We ran transition-state theory on optB88-vdW//r2SCAN+rVV10 (no better than guessing on published processes) on the initial uptake of tetrakis(dimethylamido)hafnium after the inhibitor acetylacetone (enol) (100 Pa; a full layer wherever it stays) on clean cobalt (0001) versus OH-terminated amorphous HfO₂ (6.7 OH/nm²) (precursor at 10 Pa) (remark: r2SCAN+rVV10 missed its lab check on sticking probabilities; first steps on ideal surfaces, not a film's selectivity; one patch of a glass that a learned potential made; the limits are for a further step that takes 1 s or no time; this approach missed its lab check on selectivity; uptake on Co(0001) is rough; uptake on HfO2 may be too low) and found that its lower limit of log10 of the uptake-rate ratio Co(0001)/HfO₂ at 150 °C is -3.7, its lower limit of log10 of the uptake-rate ratio Co(0001)/HfO₂ at 250 °C is -2.8, its lower limit of log10 of the uptake-rate ratio Co(0001)/HfO₂ at 350 °C is -2.1, its maximum log10 ratio of uptake rates, Co(0001) over HfO₂, at 150 °C (upper bound) is 2.4, its maximum log10 ratio of uptake rates, Co(0001) over HfO₂, at 250 °C (upper bound) is 4.9 and its maximum log10 ratio of uptake rates, Co(0001) over HfO₂, at 350 °C (upper bound) is 5.0.